DFT results

crystalline HfAlN₂ on HfO₂ was studied in r2SCAN (remark: a learned potential made the glass), where its vacuum WF of the gate electrode with the dielectric removed equals 3.318 eV and its rigid work of separation equals 3.645 J m⁻².
Cmcm MgTi₂O₅(110) with a Pmc2₁ AlGaN₂(100) [wurtzite (11-20)] overlayer was studied in r2SCAN+rVV10 with HSE06 band edges, where its barrier height for holes going from AlGaN₂ to MgTi₂O₅ equals 1.92 eV and its barrier height for electrons going from MgTi₂O₅ to AlGaN₂ equals 1.86 eV.
the Cmcm TiSi₂(010)/P4/nmm PbClF(001) interface was studied in r2SCAN+rVV10 (remark: this method failed a lab check: work of separation), where its work of separation equals 0.68 J m⁻².
a film of HfC on InGaAs₂(110) was studied in r2SCAN, where its interface energy E_int equals 0.66 J m⁻².
Within r2SCAN+rVV10, the Cmcm NiB(111)/F4̄3m ZnS(110) interface is found to have a closest atomic contact across the interface of 1.93 angstrom and a potential step due to the interface dipole of 0.47 eV.
Within r2SCAN, a film of Ti on Ga₂AsSb(110) is found to have an interface energy E_int of -0.82 J m⁻².
Within r2SCAN with HSE06 band edges, crystalline AgTi on Al₂O₃, with 4.5 O/nm² at the interface (remark: a learned potential made the glass; doubtful) is found to have a Schottky barrier Φ_p of 4.349 eV.
Within r2SCAN with HSE06 band edges, a film of Y₃Si₅ on Si(111), with Ba segregation (remark: this method failed its lab check) is found to have a Schottky barrier Φ_n of 0.50 eV and a Schottky barrier Φ_p of 0.62 eV.
Within r2SCAN+rVV10, the F4̄3m BN(110)/P4₂/mnm MgF₂(100) interface is found to have a work of separation of 0.62 J m⁻², a closest atomic contact across the interface of 1.51 angstrom and a potential step due to the interface dipole of 1.71 eV.
Ca3Au on Ga2AsP(001) was studied in r2SCAN, where its interface energy E_int equals -1.49 J m⁻².
Within r2SCAN+rVV10, the Pnma Sb₂Se₃(100)/Pnma Sb₂S₃(100) interface is found to have a work of separation of 0.43 J m⁻², a closest atomic contact across the interface of 3.38 angstrom and a potential step due to the interface dipole of -0.08 eV.
crystalline Nb₃Mo on HfO₂ was studied in r2SCAN (remark: a learned potential made the glass), where its vacuum WF of the gate electrode with the dielectric removed equals 4.461 eV and its rigid work of separation equals 2.743 J m⁻².
a film of Zr₅Ge₃ on Si(001) was studied in r2SCAN, where its interface energy E_int equals 0.44 J m⁻².
Within r2SCAN, a film of Hf₂Si on Si(001), with S segregation is found to have an interface energy E_int of 0.82 J m⁻².
the ThLaTe₆ bilayer was studied in r2SCAN+rVV10, where its out-of-plane interlayer stiffness equals 49.4 GPa/nm, its k_s equals 14.3 GPa/nm and its vertical distance between the layers' facing surface atoms equals 3.667 angstrom.
Within a dielectric-dependent hybrid + spin-orbit coupling, the junction between LaAlO₃ and BiAlO₃, (001) orientation, at the in-plane lattice constant of LSAT (remark: this method failed a lab check: barrier for electrons) is found to have a barrier height for electrons going from LaAlO₃ to BiAlO₃ of -2.045 eV.
Within r2SCAN+rVV10, the Pa3̄ CoS₂(100)/Cmc2₁ Ca₃Ti₂O₇(100) interface (remark: this method failed a lab check: work of separation) is found to have a work of separation of 0.63 J m⁻².
CuAu(101)/Zr-terminated CaZrO₃(010) was studied in r2SCAN+rVV10 with HSE06 band edges, where its Schottky barrier Φ_n equals 2.55 eV.
Within r2SCAN with hybrid band edges, Zr₀.₉Si₀.₁O₂ on a monolayer MoS₂ substrate (remark: a learned potential made the glass; this method failed its lab check) is found to have a CBO (barrier for electrons) of 1.782 eV and a VBO (barrier for holes) of 1.828 eV.
Within r2SCAN with HSE06 band edges, a film of Zn on ZnTe(110) (remark: this method failed a lab check: a barrier's change between two contacts on one III–V crystal; this method failed a lab check: a barrier's change between two nitrides or other such compounds on Si or Ge) is found to have a Schottky barrier Φ_n of 1.11 eV and a Schottky barrier Φ_p of 0.85 eV.
Within r2SCAN+rVV10 with HSE06 band edges, R3̄c Ga₂O₃(101̄1) with a Fm3̄m SrSe(100) overlayer is found to have a barrier height for holes going from SrSe to Ga₂O₃ of 2.48 eV and a barrier height for electrons going from Ga₂O₃ to SrSe of 0.78 eV.
HfSi2 on InGaP2(001) was studied in r2SCAN, where its interface energy E_int equals -0.47 J m⁻².
amorphous Ga0.6Sc0.4O1.5 on GaN was studied in r2SCAN (remark: a learned potential made the glass), where its insulator density equals 4.433 g cm⁻³ and its electronic dielectric constant of the gate insulator equals 3.640.
Within r2SCAN+rVV10, the F4̄3m HfPdSn(110)/F4̄3m TmNiSb(110) interface is found to have a work of separation of 3.78 J m⁻², a closest atomic contact across the interface of 2.56 angstrom and a potential step due to the interface dipole of 0.77 eV.
Within r2SCAN with HSE06 band edges, a film of NbIr₃ on 4H-SiC(0001̄) (remark: this method failed its lab check) is found to have a Schottky barrier Φ_n of 0.71 eV and a Schottky barrier Φ_p of 2.42 eV.
Within r2SCAN+rVV10 with HSE06 band edges, P42/nmc HfO2(001) on Cmc21 SrBi2Ta2O9(100) is found to have a barrier height for holes going from HfO₂ to SrBi₂Ta₂O₉ of -0.50 eV and a barrier height for electrons going from SrBi₂Ta₂O₉ to HfO₂ of 2.07 eV.
Ti on c-BN(110) was studied in r2SCAN with HSE06 band edges (remark: this method failed its lab check), where its Schottky barrier Φ_n equals 3.36 eV and its Schottky barrier Φ_p equals 2.42 eV.
the junction between Zn₀.₂₅Mg₀.₇₅S₀.₅₆₂₅Se₀.₄₃₇₅ and ZnSe, (001) orientation, at the in-plane lattice constant of ZnSe was studied in HSE06 + spin-orbit coupling, where its barrier height for electrons going from Zn₀.₂₅Mg₀.₇₅S₀.₅₆₂₅Se₀.₄₃₇₅ to ZnSe equals -0.312 eV, its barrier height for holes going from Zn₀.₂₅Mg₀.₇₅S₀.₅₆₂₅Se₀.₄₃₇₅ to ZnSe equals -0.907 eV, its theoretical band gap of Zn₀.₂₅Mg₀.₇₅S₀.₅₆₂₅Se₀.₄₃₇₅ equals 3.542 eV and its theoretical band gap of ZnSe equals 2.323 eV.
Within r2SCAN+rVV10, the I4/m Ti₅Te₄(100)/Ibam SiS₂(110) interface (remark: this method failed a lab check: work of separation) is found to have a work of separation of 0.13 J m⁻².
Au(100)/monolayer SnO was studied in r2SCAN+rVV10 with HSE06 band edges (remark: this method failed a lab check: a barrier's change between two contacts, against spectra), where its Schottky barrier Φ_n equals 1.568 eV and its Schottky barrier Φ_p equals 2.42 eV.
Ti₀.₆Al₀.₄O₁.₈ on a GaN substrate was studied in r2SCAN with hybrid band edges (remark: a learned potential made the glass), where its VBO (barrier for holes) equals 1.091 eV.
In(101)/Pt₂Si(101) was studied in r2SCAN+rVV10 (remark: this method failed its lab check), where its work of separation equals 2.06 J m⁻², its work of adhesion W_ad (at most 2γ_metal) equals 1.03 J m⁻² and its contact angle (CA) equals 0 deg.